DFT results

formula  symmetry  case  method  remark  result
GeAs2Te4  R-3m  (10-110) slab, Te-terminated, with As beneath  r2SCAN+rVV10  -  tensile surface stress averaged over directions 0.0 N/m
SrAl2S4  Fddd  Mg on Al's site, site 32h at 0.08 0.3 0.25, in the growth that favours it most  r2SCAN with HSE06 band edges  further charges may be stable  formation energy with Fermi level in mid gap 0.04 eV